Simulation summary

indium gallium oxide (amorphous, 3 In per 1 Ga), Ga atom (bonded to 4 O; to 5 O without the defect; 2.10 Å from the defect) at an O vacancy (charge +2; the missing O was bonded to 2 In and 2 Ga; nearest metals Ga at 2.0 Å, Ga at 2.1 Å, In at 2.6 Å, In at 2.7 Å and In at 3.6 Å) / DFT-r2SCAN (remark: not checked against measurements; a learned potential made the glass; without the cell's charged background, about 0.2 eV higher per unit of positive charge; with the core hole its sign may differ) / initial-state Ga 1s core-level shift (CLS) from the mean Ga binding energy in the defect-free film: 0.33 eV / initial-state gallium 1s core-electron binding energy minus that of the same atom without the defect: 0.12 eV
amorphous In-Zn oxide (In:Zn = 1:2), Zn atom (neighbours O at 1.91, 1.98, 2.02 and 2.10 Å; nearest metal In at 2.91 Å; 2.51 Å from the defect) at an O vacancy (charge +2; the missing O was bonded to 1 In and 3 Zn; nearest metals Zn at 2.5 Å, In at 2.8 Å, Zn at 2.9 Å, Zn at 3.0 Å and Zn at 3.1 Å) / LAK on r²SCAN geometries (remark: such values missed their lab check; a learned potential made the glass) / ⁶⁷Zn NMR quadrupolar coupling parameter C_Q: 55.3 MHz / electric-field-gradient (EFG) asymmetry η: 0.27
fluorinated monoclinic ZrO2(001), with 7.5 bridging F per nm², after replacing 3.7 O per nm² by 2 F each, 1.07 nm² cell / r²SCAN+rVV10 / avg. Bader partial charge, added F on 1 Zr: -0.66 e / mean F-Zr bond distance for added F coordinated to 1 Zr: 1.890 Å
reaction cyclo[CCHCHCHCH]* → CHCHCHCHC* on Al/Cu-terminated η2-CuAl(001) (axes b < c < a) / harmonic transition-state theory on r²SCAN+rVV10//rev-vdW-DF2 (remark: the same calculation in rev-vdW-DF2 missed its lab check on barriers) / log10 of the forward rate constant in s⁻¹ at 200 °C: -13.3 / log10 of the forward rate constant in s⁻¹ at 300 °C: -8.8 / log10 of the forward rate constant in s⁻¹ at 400 °C: -5.6 / log10(k_−1/s⁻¹), reverse step, T = 300 °C: -0.3
single Ti atom adsorbed at an A-type, square-microfaceted step of Re(0001) / transition-state theory on r²SCAN+rVV10 (remark: this method missed its lab check on barriers; the prefactor is assumed, and may be tenfold off) / kex,down per path (T = 25 °C): 0.014 s⁻¹ / kex,down per path (T = 100 °C): 10 s⁻¹ / kex,down per path (T = 250 °C): 18000 s⁻¹ / kex,down per path (T = 400 °C): 1.1e+06 s⁻¹
cobalt cluster (n = 2) on a bare GaN(10-10) substrate, lowest form found, unreacted with the surface / DFT-PBEsol (remark: the same calculation in r2SCAN+rVV10 missed its lab check; the intact adatom is only metastable) / per-atom dissociation energy of the supported cluster into isolated adatoms: 0.70 eV / E_detach (one atom to an isolated adatom): 1.39 eV
indium zinc oxide (amorphous, 5 In per 1 Zn), In atom (bonded to 5 O; 3.23 Å from the defect) at two interstitial H from a split H2 (charge 0; as one H on metal and a hydroxyl; the metals nearest to either H are In at 1.8 Å, Zn at 2.3 Å, In at 2.6 Å, In at 2.8 Å and In at 3.2 Å) / DFT-r2SCAN (remark: such values missed their lab check, which had only other elements; a learned potential made the glass) / ¹¹⁵In nuclear quadrupole coupling constant (C_Q): 211 MHz / electric-field-gradient (EFG) asymmetry η: 0.49
zinc-blende ZnS(110) at 1 ML H2S (one per top Zn), a third of it split into SH and H, Zn atom (in C2H5Zn; bonded to C, and to 3 S of the surface) of the adsorbed product of the step S-H* + ZnEt2 → S-ZnEt* + C2H6, coverage 0.82 per nm² / r²SCAN on r²SCAN+rVV10 geometries (remark: the surface is metastable, as it has a lower form; the product may have lower forms) / Q_Bader of Zn (ground state): 0.86 e / Bader charge of Zn with the core hole (hole charge included): 1.37 e / Bader electrons gained by the adsorbate upon core-hole creation (overestimates the charge transfer): 0.34
the gas-phase protolysis GeH4 + (CH3)2NNH2 → GeH3NHN(CH3)2 + H2 / PBE0-D3(BJ)//ωB97X-D3(BJ) (remark: the same calculation in ωB97M-V missed its lab check on activation energies) / enthalpy of activation at 298 K (singlet pathway, from separated reactants): 188.0 kJ/mol
CuAu-ordered Ga0.5Al0.5As (P-4m2), K_Ga, an ordered alloy / DD-RSH-CAM (remark: this charge state isn't settled) / shortest K–As bond length, q = +2: 2.96 Å / off-center displacement of K (charge state +2): 0.95 Å / shortest K–As bond length, q = 0: 2.86 Å / off-center displacement of K (charge state 0): 1.06 Å / shortest K–As bond length, q = -1: 2.86 Å / off-center displacement of K (charge state -1): 0.94 Å
the reaction Ru(EtCp)(dmpd)* → Ru(dmpd)* + (EtCp)* on Ru(0001) precovered with 7.5 CO per nm², 1.59 nm² cell, dmpd: 2,4-dimethylpentadienyl / optB88-vdW//rev-vdW-DF2 (remark: the same calculation in rev-vdW-DF2 missed its lab check on clean surfaces' barriers; a lower path may have been missed; the saddle is mainly another motion than the bond's breaking) / activation barrier relative to the adsorbed reactant: 0.85 eV
amorphous In-Ga-Zn oxide (In:Ga:Zn = 2:3:1), In atom (bonded to 5 O; to 6 O without the defect; 3.63 Å from the defect) at interstitial H (charge -1; as H on metal; nearest metals In at 1.8 Å, In at 2.1 Å, Ga at 2.7 Å, Ga at 2.8 Å and In at 3.2 Å) / DFT-r2SCAN (remark: such values missed their lab check, which had only other elements; a learned potential made the glass; the structure isn't a minimum in HSE06; usually not the lowest form at this charge; includes a lasting rearrangement of the glass) / ¹¹⁵In nuclear quadrupole coupling constant (C_Q): 202 MHz / electric-field-gradient (EFG) asymmetry η: 0.46
Al(CH3)2Cl* ⟶ Al(CH3)Cl* + CH3* on Al/Sc-terminated Al3Sc(111) with a prior CH3 areal density of 8.6 per nm², 1.16 nm² cell / RPBE//rev-vdW-DF2 / transition-state energy relative to the gas-phase reactant: 3.11 eV
aluminum nitride (AlN), nearest-neighbor O_N–Y_Al pair, charge 0, spin 1/2, about C1 symmetry, nucleus: Al with 4 N at 1.87 to 1.90 Å, 3.09 Å from the atom with the most spin / r²SCAN on HSE06 geometries (remark: this charge is never the stable one) / e²qQ/h of ²⁷Al: 1.92 MHz / spin-up minus spin-down electron count in the atom's Voronoi cell: 0.011 electrons
gallium zinc oxide (amorphous, 5 Ga per 1 Zn), O atom (bonded to 3 Ga; 3.62 Å from the defect) at interstitial H (charge +1; as a hydroxyl; nearest metals Ga at 2.3 Å, Zn at 2.4 Å, Zn at 2.8 Å, Ga at 3.0 Å and Ga at 3.3 Å) / DFT-r2SCAN (remark: such values missed their lab check; a learned potential made the glass) / C_Q (e²qQ/h) of ¹⁷O: 6.59 MHz / electric-field-gradient (EFG) asymmetry η: 0.33
gas-phase dissociative electron attachment e⁻ + Se(NH2)(NHtBu) → Se(NH2)⁻ + NHtBu / PBE0-D3(BJ)//ωB97X-D3(BJ) (remark: not checked against measurements) / thermochemical threshold at 0 K: 0.85 eV
OH-terminated m-HfO2(001) (7.6 bridging OH nm⁻²), surface Hf atom (bonded to 6 O, and to O of the adsorbate; 1.1 Å below the adsorbate-free surface's top heavy atom) beside intact adsorbed RuO4, coverage 0.95 per nm² / HSE06 ΔSCF on r²SCAN+rVV10 geometries (remark: its lab check passed, but had no case like this; less sure for a transition metal in a compound) / XPS chemical shift of Hf 4f7/2 from the substrate component: 0.14 eV
quartz (SiO2) (P3221), nearest-neighbor C_Si–H_i pair, net spin 0 μB at charge +1 and 1 μB at charge 0, in a metastable form at charge 0 / HISS (remark: one charge is never the lowest (negative U); one vibration describes it poorly; such barriers missed their lab check, and real ones can be far lower) / classical thermal barrier for hole capture from the 1D configuration-coordinate model, starting charge state 0: 1.67 eV / ΔEb for h⁺ capture (Marcus), initial charge state 0: 1.09 eV
initially bare hexagonal La2O3(0001) surface with 2 Br in place of each of 3.3 O per nm², reaction O(surface) + Br2(g) → 2 Br(surface) + 1/2 O2(g), 1.20 nm² cell / RPBE//r²SCAN+rVV10 (remark: not checked against measurements; a rebuilt layer, which a real surface needn't reach) / mean ΔE_rxn from zero up to this coverage: -0.94 eV
alpha-Al2O3 (R-3c), vanadium atom occupying an Al lattice site, charge 0, spin 1, about C3 symmetry, nucleus: Al with 6 O at 1.85 to 1.97 Å, 2.81 Å from the atom with the most spin, mean of 3 alike / DFT-HSE06 (remark: the isotropic part lacks core polarization) / ²⁷Al isotropic hyperfine coupling constant: 2.63 MHz / b(²⁷Al) = (A∥ − A_iso)/2: 0.86 MHz
H_i in a-In-Y-O (In:Y = 5:1), Fermi level at the conduction band minimum, against ½H2 / DD-PBE0 (remark: a learned potential made the glass; not checked against measurements) / site-to-site standard deviation of the formation energy in charge state +1: 0.26 eV / site-to-site spread (1σ) in the formation energy of the -1 state with only the hydride counted for the -1 state: 0.36 eV
diffusion of the pair of substitutional Cl and a vacancy on Si sites along the coincidence interface of tetragonal MoSi2(110) with Ta-terminated WC-type TaN(0001), matched at 4:9 surface cells, rotated by 0.1°, TaN strained by 2.8% and 2.5% / DFT-r2SCAN (remark: this method missed its lab check; an idealized interface) / segregation energy relative to the same defect in bulk MoSi2 (negative = favourable): -2.22 eV
Mg_6 on clean β-Si3N4(0001), lowest form found, unreacted with the surface / DFT-PBEsol (remark: the same calculation in r2SCAN+rVV10 missed its lab check; the surface is metastable, as it has a lower form; the flat form isn't level) / formation energy per atom relative to the bulk metal: -1.22 eV / E_bind per atom, free-atom reference (positive = stable): 2.94 eV / energy cost of dividing into two surface-bound clusters with 4 and 2 atoms: -1.45 eV / energy cost of dividing into two surface-bound clusters with 3 and 3 atoms: -1.30 eV
the reaction Si2Cl6* → SiCl2SiCl3* + Cl* on Si-terminated Mo3Si(110) precovered with 3.0 CO per nm², 1.35 nm² cell / RPBE//rev-vdW-DF2 (remark: DFT didn't follow the whole path; the reactant is unbound in this method, so this means little) / activation barrier relative to the adsorbed reactant: 0.76 eV